Q: What does DFT (r2SCAN) give for a pair of substitutional titanium (replacing molybdenum) and interstitial hydrogen atoms in Mo [Im-3m] (108-site supercell, 3.61 Å apart, sharing 1 host neighbour, H beside 4 Mo) (remark: not checked against measurements)?
A: The binding energy (positive for attraction) is 0.034 eV.

Q: What does r2SCAN+rVV10 give for single Ni atom on unsupported 1H-phase MoSe2 monolayer with one substitutional O at an upper-face Se site (remark: this method missed its lab check)?
A: The binding energy at the global-minimum site with respect to the free atom, positive if bound is 2.85 eV, the lowest-energy-site energy with respect to bulk nickel is 2.00 eV and the most favourable site energy, adatom on the perfect sheet taken as zero is -0.01 eV.

Task: estimate the RPBE on r2SCAN+rVV10 geometries result for isolated Cu atom on substrate-free 1H-WS2 single layer with two side-by-side through-thickness S divacancies (remark: the same calculation in r2SCAN+rVV10 missed its lab check; a lower state that displaces an atom of the sheet isn't counted).
Answer: binding energy at the global-minimum site with respect to the free atom, positive if bound 2.34 eV and most favourable site energy, adatom on the perfect sheet taken as zero -1.80 eV

Task: estimate the rev-vdW-DF2 on r2SCAN+rVV10 geometries result for single Pd atom on freestanding pristine monolayer 1T-TiS2 (remark: the same calculation in r2SCAN+rVV10 missed its lab check).
Answer: binding energy at the global-minimum site with respect to the free atom, positive if bound 3.41 eV and ΔETS for atom permeation, referenced to the gas-phase atom -1.20 eV

Q: What does RPBE on r2SCAN+rVV10 geometries give for lone titanium adatom on suspended monolayer 1H-MoS2 with one Mo and three of its coordinating S atoms missing, cut from the upper surface (remark: the same calculation in r2SCAN+rVV10 missed its lab check)?
A: The binding energy at the global-minimum site with respect to the free atom, positive if bound is 6.70 eV and the most favourable site energy, adatom on the perfect sheet taken as zero is -4.62 eV.

Task: estimate the r2SCAN+rVV10 result for one W atom adsorbed on a freestanding 1H-MoS2 monolayer bearing one upper-surface V_S, at 6% biaxial tension (remark: this method missed its lab check).
Answer: binding energy at the global-minimum site with respect to the free atom, positive if bound 6.16 eV, ΔETS for atom permeation, referenced to the gas-phase atom -4.97 eV, lowest-energy-site energy with respect to bulk tungsten 2.20 eV, E_f of the penetration transition state (μ_W = bulk W) 3.39 eV, most favourable site energy, adatom on the perfect sheet taken as zero -0.43 eV and ETS for penetration vs. adatom on the pristine sheet 0.76 eV

Q: What does RPBE on r2SCAN+rVV10 geometries give for one Pt atom on free-standing 1L 1H-MoS2 with a 21.8°-misoriented 5-7 tilt boundary with Mo-Mo bonds (remark: the same calculation in r2SCAN+rVV10 missed its lab check)?
A: The binding energy at the global-minimum site with respect to the free atom, positive if bound is 4.03 eV, the ΔETS for atom permeation, referenced to the gas-phase atom is -2.27 eV, the most favourable site energy, adatom on the perfect sheet taken as zero is -1.89 eV and the ETS for penetration vs. adatom on the pristine sheet is -0.13 eV.

Q: What does r2SCAN+rVV10 give for one Ni atom on free-standing pristine monolayer 1H-MoS2 (remark: this method missed its lab check)?
A: The binding energy at the global-minimum site with respect to the free atom, positive if bound is 3.27 eV, the ΔETS for atom permeation, referenced to the gas-phase atom is 0.28 eV, the lowest-energy-site energy with respect to bulk nickel is 1.57 eV and the E_f of the penetration transition state (μ_Ni = bulk Ni) is 5.12 eV.